NbFeP in Pnma, orthorhombic was studied in r²SCAN, where its electron–phonon coupling constant λ equals 0.14, its share of the total EPC constant due to the three lowest-frequency phonon branches equals 12 %, its superconducting transition temperature equals 0.00 K, its anisotropic superconducting transition temperature equals 0.00 K, its renormalized Sommerfeld coefficient γ0(1 + λep) equals 2.0 mJ/(K² mol of formula units) and its total density of states at EF (spin up + spin down) equals 0.25 per eV per atom.

MoTeSe in R3m was studied in r²SCAN and r²SCAN+rVV10, where its high-frequency dielectric constant equals 14.6, its lattice contribution to the static dielectric constant equals 0.83, its refraction index equals 3.82, its double refraction equals 1.442, its sub-gap reflectivity R equals 0.343 and its electronic polarizability volume equals 13.5 Å³ per formula unit.

Holes in Mg2SnSiP4 in I-4, tetragonal was studied in HSE06 + spin-orbit coupling, where its S at carrier concentration 1e+18 cm⁻³ and T = 900 K equals 764 μV/K, its S at carrier concentration 1e+19 cm⁻³ and T = 900 K equals 565 μV/K, its S at carrier concentration 1e+20 cm⁻³ and T = 900 K equals 369 μV/K and its S at carrier concentration 1e+21 cm⁻³ and T = 900 K equals 184 μV/K.

Within r²SCAN, Zn2SiO4 in I-42m (at 600 K) is found to have a κL of 8.7 W/mK, a monoisotopic lattice thermal conductivity of 8.9 W/mK, a phonon thermal conductivity κph in grains of size 100 nm of 5.2 W/mK, a lattice component of thermal diffusivity of 2.9 mm²/s, a CV per unit volume of 3.01 MJ/(m³ K) and an anharmonic linewidth/frequency (heat-capacity-weighted, %) of 3.0.

Electrons in double perovskite barium dysprosium niobate was studied in HSE, where its S at carrier concentration 1e+18 cm⁻³ and T = 300 K equals -658 μV/K, its S at carrier concentration 1e+19 cm⁻³ and T = 300 K equals -460 μV/K, its S at carrier concentration 1e+20 cm⁻³ and T = 300 K equals -265 μV/K and its S at carrier concentration 1e+21 cm⁻³ and T = 300 K equals -87 μV/K.

Within r²SCAN+U, SrLaCoO4 in Cmcm, orthorhombic is found to have a maximum phonon frequency of 768 cm-1, a ⟨ωph⟩ of 306 cm-1, a θD (from mean phonon frequency) of 588 K, a width of the widest forbidden frequency range between phonon bands of 15 cm-1, an energy of zero-point lattice vibrations of 57.0 meV/atom and a constant-volume specific heat capacity at 298 K of 0.408 J g⁻¹ K⁻¹.

Within HSE06 + spin-orbit coupling, holes in ZrAs2 (zirconium diarsenide) in Pnma, orthorhombic is found to have a S at carrier concentration 1e+18 cm⁻³ and T = 900 K of -6 μV/K, a S at carrier concentration 1e+19 cm⁻³ and T = 900 K of -6 μV/K, a S at carrier concentration 1e+20 cm⁻³ and T = 900 K of -1 μV/K and a S at carrier concentration 1e+21 cm⁻³ and T = 900 K of 36 μV/K.

Li3LaAs2 in P-3m1 was studied in r²SCAN, where its square root of the c-axis mean-square displacement (MSD) of Li at 298 K equals 0.141 angstrom, its root mean square atomic displacement (Li, ⊥ c, 298 K) equals 0.139 angstrom, its square root of the c-axis mean-square displacement (MSD) of La at 298 K equals 0.083 angstrom, its root mean square atomic displacement (La, ⊥ c, 298 K) equals 0.082 angstrom, its square root of the c-axis mean-square displacement (MSD) of As at 298 K equals 0.089 angstrom and its root mean square atomic displacement (As, ⊥ c, 298 K) equals 0.087 angstrom.

Ti2O(PO4)2·2H2O in P-1, triclinic was studied in r²SCAN, where its frequency of the most intense IR-active phonon equals 965 cm-1, its IIR of the strongest band equals 3459 km/mol, its total integrated IR intensity equals 26557 km/mol and its highest polar longitudinal optical phonon frequency equals 3715 cm-1.

TiTaO4 in I4_1md, tetragonal was studied in r²SCAN+U, where its average on-site harmonic force constant for titanium equals 248 N/m, its average on-site harmonic force constant for tantalum equals 435 N/m and its average on-site harmonic force constant for oxygen equals 218 N/m.

MgCdSe2 in P-4m2, tetragonal was studied in r²SCAN, where its temperature coefficient of the conduction band edge at 300 K (fixed lattice) equals -0.24 meV/K, its zero-point renormalization of the conduction band minimum at fixed lattice parameters equals -32 meV and its CBM renormalization at 300 K without thermal expansion equals -89 meV.

Within r²SCAN, PdP2O6 in Pmna is found to have a maximum phonon frequency of 1303 cm-1, a frequency of the highest longitudinal optical (LO) mode at the Γ point of 1293 cm-1, a ⟨ωph⟩ of 531 cm-1, a θD (from mean phonon frequency) of 1018 K, a width of the widest forbidden frequency range between phonon bands of 84 cm-1 and an energy of zero-point lattice vibrations of 98.7 meV/atom.